DFT results

With HSE06, we obtain for an adatom of Sb on free-standing monolayer 1T-PtSe2 (remark: depends on the cell's size; a hybrid suits the metal reservoir poorly; not checked against measurements) a formation energy for q = 0 with μ_Sb = E(bulk Sb) of 1.57 eV.
With r2SCAN+rVV10, we obtain for sulfur adatom on free-standing single-layer 1T-SnS2 (remark: not checked against measurements) a formation enthalpy of the neutral defect relative to α-S of 0.95 eV, a ΔE_f, neutral charge state, Sn-rich conditions of 1.64 eV and a ΔE_f, neutral charge state, S-rich conditions of 0.95 eV.